Calculated properties

Calculations on the Ir-Pd compound IrPd (P-6m2) with DFT (r2SCAN) yield a phonon-limited resistivity at 300 K of 25.2 μΩ cm. With DFT (r2SCAN), we obtain for the Zr-Nb-Zn compound ZrNbZn6 (P4/mmm) a phonon-limited resistivity at 300 K of 28.4 μΩ cm. With DFT (r2SCAN), we obtain for the Cd-Hf-Zn compound CdHfZn4 (P6/mmm) a phonon-limited resistivity at 300 K of 11.8 μΩ cm. With DFT (PBEsol), we obtain for YZrPSe (R3m) a phonon-limited resistivity at 300 K of 48.0 μΩ cm. With DFT (PBEsol), we obtain for Nb2W3C2N3 (P-6m2) a phonon-limited resistivity at 300 K of 45.7 μΩ cm. Calculations on ZrTi3N2S2 (P3m1) with DFT (PBEsol) yield a phonon-limited resistivity at 300 K of 19.6 μΩ cm. With DFT (r2SCAN), we obtain for platinum gold nickel silicide (PtAuNi2Si2) (P3m1) a phonon-limited resistivity at 300 K of 16.4 μΩ cm. Calculations on IrCuAl2 (Cmme) with DFT (r2SCAN) (remark: doubtful) yield a phonon-limited resistivity at 300 K of 24.6 μΩ cm. Calculations on yttrium aluminum selenide (Y2Al2Se) (R-3m) (at the lattice parameters of Y2Ga2Se) with DFT (PBEsol) yield a phonon-limited resistivity at 300 K of 31.5 μΩ cm. Calculations on scandium indium nitride (Sc2InN) (R-3m) with DFT (r2SCAN) yield a phonon-limited resistivity at 300 K of 20.0 μΩ cm. Calculations on hafnium tantalum nitride (HfTaN) (Pmn21) with DFT (r2SCAN) yield a phonon-limited resistivity at 300 K of 25.4 μΩ cm. Calculations on MgTaNi2 (P4/mmm) with DFT (r2SCAN) yield a phonon-limited resistivity at 300 K of 17.3 μΩ cm. Calculations on LaAg2Ga2 (I4/mmm) with DFT (r2SCAN) yield a phonon-limited resistivity at 300 K of 18.7 μΩ cm. With DFT (PBEsol), we obtain for SrScPt2Ga2 (P-3m1) a phonon-limited resistivity at 300 K of 23.8 μΩ cm. Calculations on the Ba-Mg-Al compound BaMgAl3 (I-4m2) with DFT (PBEsol) yield a phonon-limited resistivity at 300 K of 21.9 μΩ cm. With DFT (PBEsol), we obtain for NbSiSb (P4/nmm) a phonon-limited resistivity at 300 K of 18.2 μΩ cm. With DFT (PBEsol), we obtain for the Sc-Ni-Zn compound ScNi4Zn (F-43m) a phonon-limited resistivity at 300 K of 15.2 μΩ cm. Calculations on HfTi2PtAu2Al3 (Amm2) with DFT (r2SCAN) yield a phonon-limited resistivity at 300 K of 62.9 μΩ cm. With DFT (PBEsol), we obtain for the Sr-Mg-Ag-Al compound SrMgAgAl2 (Imm2) (at the lattice parameters of SrMgInAl2) a phonon-limited resistivity at 300 K of 16.3 μΩ cm. With DFT (r2SCAN), we obtain for Mg2Zr2Zn (I4/mmm) a phonon-limited resistivity at 300 K of 44.6 μΩ cm. Calculations on Ba2Mg3Al (R-3m) with DFT (PBEsol) yield a phonon-limited resistivity at 300 K of 59.3 μΩ cm. Calculations on ordered Ba0.5Sr0.5Mg2 (Imm2) (at the lattice parameters of BaSrAl4) with DFT (PBEsol) yield a phonon-limited resistivity at 300 K of 54.2 μΩ cm. Calculations on barium gold germanide (BaAuGe) (P63/mmc) with DFT (r2SCAN) yield a phonon-limited resistivity at 300 K of 57.4 μΩ cm. Calculations on WN (Pm-3m) (-1% biaxial strain in the (001) plane) with DFT (r2SCAN) yield a phonon-limited resistivity at 300 K of 17.9 μΩ cm.